{"compound": "otherwise H-covered Si(001)-2×1", "system": "reaction SiH2CH3* + H* → SiH2* + CH4(g) (elimination from an adsorbed fragment; the group's CH3 leaves with the other site's H) at the two atoms of one dimer (Si-SiH2CH3 and Si-H), 2.36 nm² cell", "method": "ωB97M-V//r2SCAN+rVV10", "remark": "not checked against measurements; the path's product lies well above the lowest", "ΔE_rxn (separated products) [eV]": 2.46, "reaction energy to the adsorbed products, before desorption [eV]": 2.35, "product desorption energy [eV]": 0.11}
{"compound": "aqueous conversion of [Sr(SO4)(H2O)7] (dodecahedral, singlet, ligand bound by 1 sulfuryl O) to [Sr(SO4)(H2O)6] (pentagonal bipyramidal, singlet, ligand bound by 1 sulfuryl O)", "system": "balanced by liquid water; ligand, in any protonation state: sulfate", "method": "LC-ωPBE-D3(BJ)/SMD//B3LYP-D4 with no outer waters", "remark": "not checked against measurements", "standard Gibbs energy difference (products − reactants) at 25 °C [kJ mol⁻¹]": -4.4}
{"compound": "rock salt Ga0.75Sc0.25N with Lu on 8.33% of the cation sites", "system": "stress-free, one quasi-random Ga32Sc12Lu4N48 cell", "method": "HSE06 on r2SCAN+rVV10 geometries", "remark": "not checked against measurements", "ΔEv relative to wurtzite (anion alignment) [eV]": 0.59, "conduction-band offset relative to the wurtzite phase, aligned at the anions [eV]": -0.53}
{"compound": "0.25 ML O(hcp)/Ru(0001)-(2×2)", "system": "surface Ru atom (bonded to H, O and 9 Ru; 1.1 Å below the adsorbate-free surface's top heavy atom; one of 2 alike) beside reacted H2Se (split into HSe (on Ru) and H (on Ru)), areal coverage of 0.99 per square nanometer", "method": "r2SCAN on r2SCAN+rVV10 geometries", "remark": "other products may be lower", "Bader charge on Ru in the ground state [e]": 0.27, "final-state partial charge on Ru from Bader analysis, including the charge of the core hole [e]": -0.05}
{"compound": "rutile TiO2", "space_group": "P42/mnm", "system": "Ga on Ti's site, charge 0, spin 1/2, about C1 symmetry, nucleus: Ti with 6 O at 1.84 to 2.14 Å, 2.14 Å from the atom with the most spin", "method": "r2SCAN on HSE06 geometries", "remark": "in a test radical the isotropic part was over 25% off the all-electron value", "isotropic hyperfine parameter a for ⁴⁷Ti [MHz]": 3.75, "⁴⁷Ti anisotropic hyperfine coupling b (A∥ = a + 2b) [MHz]": -0.23}
{"compound": "nickel–barium neutral-atom pair in isolation", "system": "different orbitals for different spins, lowest state found", "method": "scalar-relativistic r2SCAN", "expectation value of S² at a separation of 1.3 Å": 0.00, "expectation value of S² at a separation of 1.4 Å": 0.00, "expectation value of S² at a separation of 1.5 Å": 0.00, "expectation value of S² at a separation of 1.6 Å": 0.00, "expectation value of S² at a separation of 1.8 Å": 0.00, "expectation value of S² at a separation of 2 Å": 0.00}
{"compound": "amorphous silicon oxyfluoride (SiOF) whose F atomic fraction is 7% (represented by Si36F8O68)", "system": "reaction Si-O + HF → Si-F + H-O of one molecule with one Si-O bond, single typical site: bond length 1.63 Å, Si under attack with 4 O neighbors, departing O with 2 Si neighbors and a bond angle of 130°", "method": "transition-state theory on r2SCAN+rVV10", "remark": "not checked against measurements; the glass is a bond-switching model; no tunnelling or back reaction", "common logarithm of the preexponential factor A in s⁻¹ (T = 900 °C, zero-point contribution included)": 13.1}
{"compound": "a-InGaZnO4 cooled at a rate of 270 × 10¹² K/s", "system": "Zn atom (bonded to 4 O; 3.20 Å from the defect) at an O vacancy (charge +2; the missing O was bonded to 1 In, 1 Ga and 1 Zn; nearest metals Zn at 1.7 Å, In at 2.1 Å, Ga at 2.9 Å, Zn at 3.2 Å and Zn at 3.5 Å)", "method": "LAK on r2SCAN geometries", "remark": "such values missed their lab check; a learned potential made the glass; includes a lasting rearrangement of the glass", "⁶⁷Zn quadrupole coupling C_Q (eQV_zz/h) [MHz]": -25.4}
{"compound": "gaseous InEt2(hmds)⁺", "system": "doublet, cation of: (bis(trimethylsilyl)amido)diethylindium (INCA-1)", "method": "ωB97X-D3(BJ)", "Hirshfeld charge of the indium atom [e]": 0.62, "Hirshfeld partial charge of each Et group [e]": -0.06, "Hirshfeld charge on the bis(trimethylsilyl)amido ligand [e]": 0.49, "In Hirshfeld spin population": 0.02, "Hirshfeld spin population on each ethyl ligand": 0.02, "Hirshfeld spin population on the bis(trimethylsilyl)amido ligand": 0.95}
{"compound": "SiCl3CH2CHCH2* dissociation to SiCl2CH2CHCH2* + Cl* on Si-terminated IrSi(011) (cell axes ordered b < a < c)", "method": "optB88-vdW//rev-vdW-DF2", "remark": "the same calculation in rev-vdW-DF2 missed its lab check", "Ea from the adsorbed reactant [eV]": 0.98, "ETS − E(gas-phase reactant) [eV]": -0.31}
{"compound": "Ag3Sn", "space_group": "Pmmn", "system": "glide by [001] on the (010) slip plane, sheared between atomic layers spaced 2.40 Å, unit-cell edges in the order b < c < a", "method": "LDA on r2SCAN geometries", "remark": "not checked against measurements", "unstable SFE with out-of-plane relaxation only [mJ/m²]": 595}
{"compound": "sapphire (Al2O3)", "system": "S_O defect, total magnetic moment 0 μB for q = +2 and 1 μB for q = +1", "method": "HISS", "remark": "one charge is never the lowest (negative U); a lower electronic state was found; one vibration describes it poorly; such values missed their lab check", "Huang–Rhys factor in charge state +2, starting from the geometry of charge state +1": 34, "1D effective phonon energy ħΩ, charge +2, +2/+1 CCD [meV]": 81, "Huang–Rhys factor in charge state +1, starting from the geometry of charge state +2": 87, "1D effective phonon energy ħΩ, charge +1, +2/+1 CCD [meV]": 40, "full width at half maximum of the emission band at 0 K for electron capture at charge +2 [eV]": 0.97}
{"compound": "the reaction SiHF* → SiF* + H* on Si-terminated TaSi2(10-12)", "method": "r2SCAN+rVV10//rev-vdW-DF2", "remark": "not checked against measurements; the surface itself rearranges", "reaction energy E_rxn, non-interacting separate adsorbates [eV]": -0.26}
{"compound": "gas-phase DEA reaction MgFCl + e⁻ → MgCl⁻ + F", "method": "PBE0-D3(BJ)//ωB97X-D3(BJ)", "remark": "not checked against measurements", "thermochemical threshold Eth(0 K) [eV]": 4.21}
{"compound": "MoS2-WS2-MoS2 sandwich structure with AbA-BaB-AbA stacking order", "system": "stacking order: bottom → top, anions: uppercase, in-plane lattices: strained to match", "method": "HSE06 on r2SCAN+rVV10 geometries", "remark": "not checked against measurements", "calculated band gap [eV]": 1.49}
{"compound": "Si3H8(ads) → SiH3SiH2SiH2(ads) + H(ads) on Si-terminated RhSi(011) (MnP type, axes b < a < c)", "method": "optB88-vdW//rev-vdW-DF2", "remark": "not checked against measurements", "reaction energy E_rxn, non-interacting separate adsorbates [eV]": -1.17}
{"compound": "Cl_O in amorphous In-Ga-Zn-O (In:Ga:Zn = 2:1:1)", "system": "n-type limit (EF at the CBM), ½Cl2 and ½O2 reservoirs, O site with pre-defect bonds Ga–O 1.86 and 1.88 Å, Zn–O 2.10 Å, In–O 2.14 Å", "method": "HISS", "remark": "a learned potential made the glass; not checked against measurements; one site in one model", "charged-state formation energy (q = +1) [eV]": 3.21, "charged-state formation energy (q = -1) [eV]": 5.47}
{"compound": "diffusion of the Ti vacancy along the (011) twin boundary in C54 TiSi2", "system": "a, b, c in order of increasing length", "method": "r²SCAN", "remark": "not checked against measurements", "segregation energy of the defect from the TiSi2 lattice interior (negative = trapped at the boundary) [eV]": -0.45}
{"compound": "polar orthorhombic (Pca21) Hf0.5Zr0.5O2 with Ge on 3.12% of the cation sites and Ti on 3.12% of the cation sites", "system": "stress-free, one quasi-random Hf15Zr15GeTiO64 cell", "method": "r2SCAN+rVV10", "average AIM (Bader) charge of Ge [e]": 2.51, "average AIM (Bader) charge of Hf [e]": 2.73, "average AIM (Bader) charge of Zr [e]": 2.69, "average AIM (Bader) charge of Ti [e]": 2.36, "average AIM (Bader) charge of O [e]": -1.35}
{"compound": "hydroxylated m-ZrO2(-111) with 4.5 bridging OH/nm²", "system": "bis(cyclopentadienyl)dimethylhafnium adsorbed, in-plane cell area 1.33 nm²", "method": "transition-state theory on ωB97M-V//r2SCAN+rVV10", "remark": "not checked against measurements; includes a rearrangement of the surface", "activation energy of non-dissociative desorption at 250 °C (Arrhenius) [eV]": 1.00, "log10[k_des,mol (s⁻¹)] at 150 °C": 6.1, "log10[k_des,mol (s⁻¹)] at 250 °C": 8.4, "log10[k_des,mol (s⁻¹)] at 350 °C": 9.9, "log10[k_des,mol (s⁻¹)] at 450 °C": 11.0}
{"compound": "polar orthorhombic (Pca21) ZrO2 with Gd on 6.25% of the cation sites and compensating vacancies on 1.56% of the O sites", "system": "(111) film at 0% biaxial strain, one quasi-random Zr30Gd2O63 cell, uniform polarization reversal with oxygen crossing the cation planes, through Pbcm", "method": "LDA", "remark": "the same calculation in r2SCAN+rVV10 missed its lab check; real films switch at far lower fields", "homogeneous-switching coercive field from the path's steepest slope, forward [MV/cm]": 16.5, "intrinsic switching field from the maximum slope of the energy path, backward [MV/cm]": 15.4}
{"compound": "NiSi2", "system": "A step (close-packed, with a square microfacet) on the (111) surface, fluorite structure, unreconstructed, terrace ending in a whole Si-Ni-Si layer, one layer high, from the vicinal (223) surface with terraces 15.4 Å wide, second lowest-energy edge termination in PBEsol at midway chemical potentials, whose least coordinated atom is Si with 5 neighbours, with 1 more Si atom per period than the crystal and its terraces would have", "method": "LDA on rescaled PBEsol geometries", "remark": "rough, as it depends on the slab's thickness; such dipoles came out smaller than the few measured ones", "step dipole moment per repeat unit (positive when it reduces the work function) [D]": -0.121}
{"compound": "layered hexagonal (held flat) Al0.75Sc0.25N with Ga on 16.7% of the cation sites", "system": "clamped to the wurtzite phase's (0001) plane at -2% biaxial strain, one quasi-random Al28Sc12Ga8N48 cell", "method": "HSE06 on r2SCAN+rVV10 geometries", "remark": "this method missed its lab check", "calculated band gap (counting any defect levels) [eV]": 3.16}
{"compound": "MoCl2* + H* → MoCl* + HCl* on Mo(111)", "method": "harmonic transition-state theory on r2SCAN+rVV10//rev-vdW-DF2", "remark": "the same calculation in rev-vdW-DF2 missed its lab check on barriers; only an estimate, as no saddle converged; a reactant or product has no intact minimum", "common logarithm of the rate constant of the forward reaction in s⁻¹ per site, at 200 °C and unit coverages": -22.7, "common logarithm of the rate constant of the forward reaction in s⁻¹ per site, at 300 °C and unit coverages": -16.3, "common logarithm of the rate constant of the forward reaction in s⁻¹ per site, at 400 °C and unit coverages": -11.9}